Crystal, Space group, Theory, Result
RbLiLu2O4, "R-3m, No. 166", r²SCANh, volume 13.8 Å³ per atom
Sr2CoO3, C2/m, r²SCAN+U, density 5.28 g/cm³; energy above competing phases 3 meV/atom